Calculated properties

Q: What does r2SCAN meta-GGA give for Nb4Cr2FeBe6 intermetallic in R-3m?
A: The magnetic moment is 0.00 μB per atom.

Task: estimate the r2SCAN+U result for Mg11CoMo12O48 in C2 (remark: the magnetic order is undecided).
Answer: magnetic moment 0.04 μB per atom